DFT results

* diamond (Fd-3m) with 1.56% of the C atoms replaced by N (2.8×10²¹ cm⁻³), periodic array of neutral dopants, at the undoped r2SCAN lattice, site symmetry 3m, no spin-orbit coupling: LAK on r2SCAN geometries (remark: not checked against measurements) valence-band shift ΔEv relative to the undoped crystal, aligned at the host cores -0.029 eV, remaining spectral weight at the top of the valence band 96 %, N contribution to the valence band maximum 3.8 %, difference in valence band edge energy between spin channels (minority minus majority) 0.041 eV, CBM shift upon doping, with host-core alignment -0.109 eV, conduction-band-edge spectral weight after doping 77 %
* hexagonal WS2 (2H, P63/mmc) with 6.25% Br occupancy of the S site (2.3×10²¹ Br atoms/cm³), bulk layered crystal, periodic array of neutral dopants, at the undoped r2SCAN+rVV10 lattice, no spin-orbit coupling: TASK on r2SCAN+rVV10 geometries (remark: not checked against measurements; its carriers are neither clearly free nor bound) valence-band shift ΔEv relative to the undoped crystal, aligned at the host cores -0.052 eV, remaining spectral weight at the top of the valence band 97 %, Br contribution to the valence band maximum 0.4 %
* P63mc GaN containing 1.2×10²¹ cm⁻³ of S_N substitutional defects (2.78% of N sites), periodic array of neutral dopants, at the undoped r2SCAN lattice, no spin-orbit coupling: r2SCAN (remark: not checked against measurements) valence-band shift ΔEv relative to the undoped crystal, aligned at the host cores -0.040 eV, remaining spectral weight at the top of the valence band 98 %, S contribution to the valence band maximum 1.5 %, CBM shift upon doping, with host-core alignment -0.015 eV, conduction-band-edge spectral weight after doping 98 %, proportion of the CBM wavefunction residing on S 0.9 %
* In2O3 (Ia-3) with Si on 3.12% of the In sites (9.5×10²⁰ cm⁻³), periodic array of neutral dopants, site beside 6 O, at the undoped r2SCAN lattice, site symmetry -3, no spin-orbit coupling: TASK on r2SCAN geometries (remark: not checked against measurements; another form is close in energy, and other methods may prefer it) valence-band shift ΔEv relative to the undoped crystal, aligned at the host cores 0.013 eV, remaining spectral weight at the top of the valence band 88 %, Si contribution to the valence band maximum 0.0 %, CBM shift upon doping, with host-core alignment -0.114 eV, conduction-band-edge spectral weight after doping 98 %, proportion of the CBM wavefunction residing on Si 1.0 %
* Si (Fd-3m) with Bi on 0.781% of the Si sites (3.9×10²⁰ cm⁻³), periodic array of neutral dopants, at the undoped r2SCAN lattice, no spin-orbit coupling: LAK on r2SCAN geometries (remark: not checked against measurements) valence-band shift ΔEv relative to the undoped crystal, aligned at the host cores -0.011 eV, remaining spectral weight at the top of the valence band 99 %, Bi contribution to the valence band maximum 1.6 %, CBM shift upon doping, with host-core alignment -0.051 eV, conduction-band-edge spectral weight after doping 92 %, proportion of the CBM wavefunction residing on Bi 4.2 %
* 2H-WSe2 (space group P63/mmc) with P replacing 1.56% of the Se atoms (5.0×10²⁰ cm⁻³), bulk layered crystal, periodic array of neutral dopants, at the undoped r2SCAN+rVV10 lattice, no spin-orbit coupling: TASK on r2SCAN+rVV10 geometries (remark: not checked against measurements) valence-band shift ΔEv relative to the undoped crystal, aligned at the host cores 0.094 eV, remaining spectral weight at the top of the valence band 92 %, P contribution to the valence band maximum 3.7 %, CBM shift upon doping, with host-core alignment 0.023 eV, conduction-band-edge spectral weight after doping 98 %, proportion of the CBM wavefunction residing on P 0.2 %
* Ge (Fd-3m) with In on 1.85% of the Ge sites (8.1×10²⁰ cm⁻³), periodic array of neutral dopants, at the undoped r2SCAN lattice, no spin-orbit coupling, conduction band edge taken at L: LAK on r2SCAN geometries (remark: not checked against measurements) valence-band shift ΔEv relative to the undoped crystal, aligned at the host cores 0.190 eV, remaining spectral weight at the top of the valence band 88 %, In contribution to the valence band maximum 6.0 %, CBM shift upon doping, with host-core alignment 0.068 eV, conduction-band-edge spectral weight after doping 95 %, proportion of the CBM wavefunction residing on In 0.7 %
* SiGe (F-43m) with a substitutional indium concentration of 1.5×10²¹ cm⁻³ (6.25% of the silicon sublattice), ordered alloy, periodic array of neutral dopants, at the undoped r2SCAN lattice, no spin-orbit coupling: LAK on r2SCAN geometries (remark: not checked against measurements) valence-band shift ΔEv relative to the undoped crystal, aligned at the host cores 0.302 eV, remaining spectral weight at the top of the valence band 84 %, In contribution to the valence band maximum 8.6 %, CBM shift upon doping, with host-core alignment 0.103 eV, conduction-band-edge spectral weight after doping 96 %, proportion of the CBM wavefunction residing on In 2.6 %
* hexagonal MoS2 (2H, P63/mmc) with 12.5% Nb occupancy of the Mo site (2.3×10²¹ Nb atoms/cm³), bulk layered crystal, periodic array of neutral dopants, at the undoped r2SCAN+rVV10 lattice, no spin-orbit coupling: TASK on r2SCAN+rVV10 geometries (remark: not checked against measurements) valence-band shift ΔEv relative to the undoped crystal, aligned at the host cores 0.250 eV, remaining spectral weight at the top of the valence band 91 %, Nb contribution to the valence band maximum 9.8 %, CBM shift upon doping, with host-core alignment 0.088 eV, conduction-band-edge spectral weight after doping 88 %, proportion of the CBM wavefunction residing on Nb 1.1 %
* GaAs:Cd (F-43m, N_Cd = 8.1×10²⁰ cm⁻³, 3.7% of Ga sites), periodic array of neutral dopants, at the undoped r2SCAN lattice, no spin-orbit coupling: r2SCAN (remark: not checked against measurements) valence-band shift ΔEv relative to the undoped crystal, aligned at the host cores 0.149 eV, remaining spectral weight at the top of the valence band 88 %, Cd contribution to the valence band maximum 4.6 %, CBM shift upon doping, with host-core alignment 0.054 eV, conduction-band-edge spectral weight after doping 95 %, proportion of the CBM wavefunction residing on Cd 0.2 %
* β-Ga2O3 (C2/m) with Si on 2.5% of the Ga sites (9.5×10²⁰ cm⁻³), periodic array of neutral dopants, site beside 4 O, at the undoped r2SCAN lattice, no spin-orbit coupling: r2SCAN (remark: not checked against measurements) valence-band shift ΔEv relative to the undoped crystal, aligned at the host cores -0.026 eV, remaining spectral weight at the top of the valence band 95 %, Si contribution to the valence band maximum 0.0 %, CBM shift upon doping, with host-core alignment -0.037 eV, conduction-band-edge spectral weight after doping 99 %, proportion of the CBM wavefunction residing on Si 0.6 %
* 4H polytype of SiC (P6₃mc) with arsenic substituted for 2.08% of its silicon atoms (1.0×10²¹ dopants per cm³), periodic array of neutral dopants, site beside 4 C (quasi-cubic), at the undoped r2SCAN lattice, site symmetry 3m, no spin-orbit coupling: HSE06 on r2SCAN geometries (remark: not checked against measurements; another form is close in energy, and other methods may prefer it) valence-band shift ΔEv relative to the undoped crystal, aligned at the host cores -0.033 eV, remaining spectral weight at the top of the valence band 99 %, As contribution to the valence band maximum 0.4 %, CBM shift upon doping, with host-core alignment -0.072 eV, conduction-band-edge spectral weight after doping 99 %, proportion of the CBM wavefunction residing on As 3.7 %
* InAs:Si (F-43m, N_Si = 5.6×10²⁰ cm⁻³, 3.12% of As sites), periodic array of neutral dopants, at the undoped r2SCAN+rVV10 lattice, no spin-orbit coupling: r2SCAN (remark: not checked against measurements) valence-band shift ΔEv relative to the undoped crystal, aligned at the host cores 0.091 eV, remaining spectral weight at the top of the valence band 96 %, Si contribution to the valence band maximum 3.8 %, CBM shift upon doping, with host-core alignment 0.099 eV, conduction-band-edge spectral weight after doping 98 %, proportion of the CBM wavefunction residing on Si 1.2 %
* Zn-substituted GaN (P63mc, Ga-site dopant fraction 2.08%, dopant density 9.2×10²⁰ cm⁻³), periodic array of neutral dopants, at the undoped r2SCAN lattice, no spin-orbit coupling: r2SCAN (remark: not checked against measurements) valence-band shift ΔEv relative to the undoped crystal, aligned at the host cores 0.107 eV, remaining spectral weight at the top of the valence band 88 %, Zn contribution to the valence band maximum 4.1 %, CBM shift upon doping, with host-core alignment 0.053 eV, conduction-band-edge spectral weight after doping 100 %, proportion of the CBM wavefunction residing on Zn 0.5 %
* 4H polytype of SiC (P6₃mc) in which aluminum occupies 1.56% of the silicon sites (7.6×10²⁰ dopants per cm³), periodic array of neutral dopants, site beside 4 C (hexagonal), at the undoped r2SCAN lattice, site symmetry 3m, no spin-orbit coupling: LAK on r2SCAN geometries (remark: not checked against measurements; another form is close in energy, and other methods may prefer it) valence-band shift ΔEv relative to the undoped crystal, aligned at the host cores 0.070 eV, remaining spectral weight at the top of the valence band 91 %, Al contribution to the valence band maximum 1.6 %, CBM shift upon doping, with host-core alignment 0.040 eV, conduction-band-edge spectral weight after doping 99 %, proportion of the CBM wavefunction residing on Al 0.5 %
* cubic SiC (3C, F-43m) doped with 7.6×10²⁰ cm⁻³ Bi (1.56% of the Si sites), periodic array of neutral dopants, at the undoped r2SCAN lattice, no spin-orbit coupling: r2SCAN (remark: not checked against measurements) valence-band shift ΔEv relative to the undoped crystal, aligned at the host cores -0.031 eV, remaining spectral weight at the top of the valence band 98 %, Bi contribution to the valence band maximum 0.6 %, CBM shift upon doping, with host-core alignment -0.021 eV, conduction-band-edge spectral weight after doping 98 %, proportion of the CBM wavefunction residing on Bi 2.8 %
* SiGe (F-43m) with Tl on 6.25% of the Si sites (1.5×10²¹ cm⁻³), ordered alloy, periodic array of neutral dopants, at the undoped r2SCAN lattice, no spin-orbit coupling: LAK on r2SCAN geometries (remark: not checked against measurements) valence-band shift ΔEv relative to the undoped crystal, aligned at the host cores 0.375 eV, remaining spectral weight at the top of the valence band 78 %, Tl contribution to the valence band maximum 9.9 %, CBM shift upon doping, with host-core alignment 0.104 eV, conduction-band-edge spectral weight after doping 95 %, proportion of the CBM wavefunction residing on Tl 2.8 %
* SiGe:P (F-43m, N_P = 2.2×10²⁰ cm⁻³, 0.926% of Si sites), ordered alloy, periodic array of neutral dopants, at the undoped r2SCAN lattice, no spin-orbit coupling: r2SCAN (remark: not checked against measurements) valence-band shift ΔEv relative to the undoped crystal, aligned at the host cores -0.016 eV, remaining spectral weight at the top of the valence band 99 %, P contribution to the valence band maximum 0.4 %, CBM shift upon doping, with host-core alignment -0.023 eV, conduction-band-edge spectral weight after doping 98 %, proportion of the CBM wavefunction residing on P 1.6 %
* SnO2 (tetragonal, P42/mnm) with 3.12% Cl occupancy of the O site (1.7×10²¹ cm⁻³), periodic array of neutral dopants, at the undoped r2SCAN lattice, site symmetry mm2, no spin-orbit coupling: r2SCAN (remark: not checked against measurements; another form is close in energy, and other methods may prefer it) valence-band shift ΔEv relative to the undoped crystal, aligned at the host cores -0.032 eV, remaining spectral weight at the top of the valence band 94 %, Cl contribution to the valence band maximum 2.2 %, CBM shift upon doping, with host-core alignment -0.037 eV, conduction-band-edge spectral weight after doping 97 %, proportion of the CBM wavefunction residing on Cl 1.5 %
* heavily doped InGaZnO4 (R3m) in which 1.4×10²¹ hafnium atoms per cm³ replace 11.1% of the gallium atoms, crystal with Ga and Zn in separate layers, periodic array of neutral dopants, at the undoped r2SCAN lattice, no spin-orbit coupling: r2SCAN (remark: not checked against measurements) valence-band shift ΔEv relative to the undoped crystal, aligned at the host cores -0.058 eV, remaining spectral weight at the top of the valence band 96 %, Hf contribution to the valence band maximum 0.3 %, CBM shift upon doping, with host-core alignment 0.036 eV, conduction-band-edge spectral weight after doping 98 %, proportion of the CBM wavefunction residing on Hf 1.2 %
* GaAs (F-43m) with C on 3.7% of the As sites (8.1×10²⁰ cm⁻³), periodic array of neutral dopants, at the undoped r2SCAN lattice, no spin-orbit coupling: TASK on r2SCAN geometries (remark: not checked against measurements) valence-band shift ΔEv relative to the undoped crystal, aligned at the host cores 0.036 eV, remaining spectral weight at the top of the valence band 98 %, C contribution to the valence band maximum 1.9 %, CBM shift upon doping, with host-core alignment -0.269 eV, conduction-band-edge spectral weight after doping 70 %, proportion of the CBM wavefunction residing on C 6.7 %
* SiGe (F-43m) with Ga on 3.12% of the Si sites (7.3×10²⁰ cm⁻³), ordered alloy, periodic array of neutral dopants, at the undoped r2SCAN lattice, no spin-orbit coupling: LAK on r2SCAN geometries (remark: not checked against measurements) valence-band shift ΔEv relative to the undoped crystal, aligned at the host cores 0.125 eV, remaining spectral weight at the top of the valence band 95 %, Ga contribution to the valence band maximum 3.8 %, CBM shift upon doping, with host-core alignment 0.059 eV, conduction-band-edge spectral weight after doping 99 %, proportion of the CBM wavefunction residing on Ga 0.9 %
* SnO2 (P42/mnm) with Ta on 6.25% of the Sn sites (1.7×10²¹ cm⁻³), periodic array of neutral dopants, at the undoped r2SCAN lattice, no spin-orbit coupling: r2SCAN (remark: not checked against measurements) valence-band shift ΔEv relative to the undoped crystal, aligned at the host cores -0.061 eV, remaining spectral weight at the top of the valence band 99 %, Ta contribution to the valence band maximum 0.0 %, CBM shift upon doping, with host-core alignment 0.116 eV, conduction-band-edge spectral weight after doping 95 %, proportion of the CBM wavefunction residing on Ta 1.9 %
* heavily doped InGaZnO4 (R3m) in which 3.1×10²¹ sulfur atoms per cm³ replace 6.25% of the oxygen atoms, crystal with Ga and Zn in separate layers, periodic array of neutral dopants, site beside 1 Ga and 3 Zn, at the undoped r2SCAN lattice, site symmetry 3m, no spin-orbit coupling: r2SCAN (remark: not checked against measurements; another form is close in energy, and other methods may prefer it) valence-band shift ΔEv relative to the undoped crystal, aligned at the host cores 0.396 eV, remaining spectral weight at the top of the valence band 62 %, S contribution to the valence band maximum 28 %, CBM shift upon doping, with host-core alignment 0.177 eV, conduction-band-edge spectral weight after doping 94 %, proportion of the CBM wavefunction residing on S 2.5 %
* heavily doped InGaZnO4 (R3m) in which 3.1×10²¹ cerium atoms per cm³ replace 25% of the gallium atoms, crystal with Ga and Zn in separate layers, periodic array of neutral dopants, at the undoped r2SCAN lattice, no spin-orbit coupling: LAK on r2SCAN geometries (remark: not checked against measurements; dopant states pin the Fermi level, so the carrier count is an estimate) valence-band shift ΔEv relative to the undoped crystal, aligned at the host cores -0.035 eV, remaining spectral weight at the top of the valence band 88 %, Ce contribution to the valence band maximum 0.4 %, difference in valence band edge energy between spin channels (minority minus majority) 0.005 eV, CBM shift upon doping, with host-core alignment 0.089 eV, conduction-band-edge spectral weight after doping 59 %
* silicon (space group Fd-3m) substitutionally doped with gallium to 9.2×10²⁰ atoms/cm³ (1.85 atomic percent), periodic array of neutral dopants, at the undoped r2SCAN lattice, no spin-orbit coupling: r2SCAN (remark: not checked against measurements) valence-band shift ΔEv relative to the undoped crystal, aligned at the host cores 0.172 eV, remaining spectral weight at the top of the valence band 90 %, Ga contribution to the valence band maximum 8.0 %, CBM shift upon doping, with host-core alignment 0.068 eV, conduction-band-edge spectral weight after doping 99 %, proportion of the CBM wavefunction residing on Ga 1.6 %
* GaAs (F-43m) with a substitutional beryllium concentration of 1.4×10²¹ cm⁻³ (6.25% of the gallium sublattice), periodic array of neutral dopants, at the undoped r2SCAN lattice, no spin-orbit coupling: r2SCAN (remark: not checked against measurements) valence-band shift ΔEv relative to the undoped crystal, aligned at the host cores 0.080 eV, remaining spectral weight at the top of the valence band 99 %, Be contribution to the valence band maximum 1.0 %, CBM shift upon doping, with host-core alignment 0.157 eV, conduction-band-edge spectral weight after doping 98 %, proportion of the CBM wavefunction residing on Be 1.4 %
* InAs:Sn (F-43m, N_Sn = 6.6×10²⁰ cm⁻³, 3.7% of In sites), periodic array of neutral dopants, at the undoped r2SCAN+rVV10 lattice, no spin-orbit coupling: r2SCAN (remark: not checked against measurements) valence-band shift ΔEv relative to the undoped crystal, aligned at the host cores -0.042 eV, remaining spectral weight at the top of the valence band 99 %, Sn contribution to the valence band maximum 0.5 %, CBM shift upon doping, with host-core alignment -0.116 eV, conduction-band-edge spectral weight after doping 95 %, proportion of the CBM wavefunction residing on Sn 3.7 %
* SiGe (F-43m) with Sb on 6.25% of the Si sites (1.5×10²¹ cm⁻³), ordered alloy, periodic array of neutral dopants, at the undoped r2SCAN lattice, no spin-orbit coupling: r2SCAN (remark: not checked against measurements) valence-band shift ΔEv relative to the undoped crystal, aligned at the host cores -0.079 eV, remaining spectral weight at the top of the valence band 98 %, Sb contribution to the valence band maximum 5.6 %, CBM shift upon doping, with host-core alignment -0.105 eV, conduction-band-edge spectral weight after doping 97 %, proportion of the CBM wavefunction residing on Sb 8.3 %
* germanium (space group Fd-3m) substitutionally doped with tin to 3.4×10²⁰ atoms/cm³ (0.781 atomic percent), periodic array of neutral dopants, at the undoped r2SCAN lattice, no spin-orbit coupling, conduction band edge taken at L: r2SCAN (remark: not checked against measurements) valence-band shift ΔEv relative to the undoped crystal, aligned at the host cores 0.011 eV, remaining spectral weight at the top of the valence band 99 %, Sn contribution to the valence band maximum 1.3 %, CBM shift upon doping, with host-core alignment 0.008 eV, conduction-band-edge spectral weight after doping 99 %, proportion of the CBM wavefunction residing on Sn 0.5 %
* InGaZnO4 (space group R3m) with 6.25% Zr substitution on the Zn sublattice (7.7×10²⁰ cm⁻³), crystal with Ga and Zn in separate layers, periodic array of neutral dopants, at the undoped r2SCAN lattice, no spin-orbit coupling: r2SCAN (remark: not checked against measurements) valence-band shift ΔEv relative to the undoped crystal, aligned at the host cores -0.082 eV, remaining spectral weight at the top of the valence band 80 %, Zr contribution to the valence band maximum 0.1 %, CBM shift upon doping, with host-core alignment -0.032 eV, conduction-band-edge spectral weight after doping 99 %, proportion of the CBM wavefunction residing on Zr 0.4 %
* heavily doped InGaZnO4 (R3m) in which 1.4×10²¹ hydrogen atoms per cm³ replace 2.78% of the oxygen atoms, crystal with Ga and Zn in separate layers, periodic array of neutral dopants, site beside 1 Ga and 3 Zn, at the undoped r2SCAN lattice, site symmetry m, no spin-orbit coupling: TASK on r2SCAN geometries (remark: not checked against measurements) valence-band shift ΔEv relative to the undoped crystal, aligned at the host cores -0.136 eV, remaining spectral weight at the top of the valence band 79 %, H contribution to the valence band maximum 0.0 %, CBM shift upon doping, with host-core alignment 0.094 eV, conduction-band-edge spectral weight after doping 94 %, proportion of the CBM wavefunction residing on H 1.8 %